With r2SCAN, we obtain for Sc substituting for Al at the coincidence interface of Al3Sc(111) with N-terminated TiN(111) (one antisite atom per 0.87 nm², matched at 1:4 surface cells, rotated by 0°, TiN strained by -3.4% and -3.4%) (remark: not checked against measurements; an idealized interface, with no sites tried inside the TiN; the conductor would break within itself first) a surface segregation energy E_seg^surf relative to the antisite in bulk Al3Sc, antisite on the Al3Sc fracture surface (negative if bound) of -0.68 eV.

With r2SCAN, we obtain for the Sc_Al substitutional defect at the Al3Sc(111)/Ru(0001) coincidence-lattice interface (one antisite atom per 0.87 nm², matched at 3:13 surface cells, rotated by 16.1°, Ru strained by 2.7% and 2.7%) (remark: not checked against measurements; an idealized interface, with no sites tried inside the Ru; the conductor would break within itself first) a free-surface segregation energy from a substitutional site in bulk Al3Sc (negative if bound) (antisite atom on the Ru fracture surface) of -0.88 eV.

With r2SCAN+rVV10, we obtain for Al substituting for Sc at the coincidence interface of Al3Sc(111) with two sheets of graphene (one antisite atom per 0.87 nm², matched at 3:16 surface cells, rotated by 30°, graphene strained by 1.8% and 1.8%) (remark: not checked against measurements; an idealized interface, with no sites tried inside the graphene) a surface segregation energy E_seg^surf relative to the antisite in bulk Al3Sc, antisite on the Al3Sc fracture surface (negative if bound) of -0.93 eV.